KFeMo2O8 (space group No. 15) by r²SCAN+U → n-type DOS effective mass 7.8 m₀, NC (300 K) 5.5e+20 cm⁻³, energy separation to the next conduction band of the same spin 0.00 eV, hole mass 8.1 m₀, valence-band density-of-states effective mass 11 m₀, effective density of states for holes at room temperature 9.7e+20 cm⁻³
Ac2Sc2Ge2C (space group I4/mmm) by DFT-r2SCAN → 6d orbital population per Ac atom (occupied states) 2.1, 5f orbital population per Ac atom (occupied states) 0.4, occupied Ac 5f band centre relative to EF -2.82 eV, 3d orbital population per Sc atom (occupied states) 1.7, 4s orbital population per Ge atom (occupied states) 1.4, occupied Ge 4s band centre relative to EF -8.06 eV
Ti3NbSb (space group No. 2) by DFT-r2SCAN → ρλ along the worst axis 39.3 ×10⁻¹⁶ Ω m²
K3NpZr2S6 (space group No. 12) by DFT-r2SCAN → average atomic basin volume of potassium from Bader analysis 20.3 Å^3, average atomic basin volume of neptunium from Bader analysis 20.7 Å^3, average atomic basin volume of zirconium from Bader analysis 14.1 Å^3, average atomic basin volume of sulfur from Bader analysis 29.8 Å^3